DFT (LDA) predicts that La$_{2}$AsP (P4/mmm) has an energy of mixing from LaP and LaAs in the Fm-3m structure of 7.280 meV/atom.